Simulation summary

1. complex of a Ga vacancy and added H near the a-HfO2/a-InGa3Zn2O8 heterointerface, within non-crystalline InGa3Zn2O8, 3.0 Å from interface no. 1: HISS (remark: one site in one model; a metastable level in HSE06; includes a wider rearrangement of the stack; the same calculation in HSE06 missed its lab check) (-1/-2) charge transition level above the VBM of amorphous InGa3Zn2O8 1.78 eV
2. gas-phase reaction Li(dmp) → Li + dmp, dmp: 3-dimethylaminopropyl: a collision-limit estimate on PBE0-D3(BJ) (remark: not checked against measurements) upper-bound log10 k(p→∞) at 200 °C, with k in s⁻¹ -7.1, upper-bound log10 k(p→∞) at 300 °C, with k in s⁻¹ -2.9, upper-bound log10 k(p→∞) at 400 °C, with k in s⁻¹ 0.1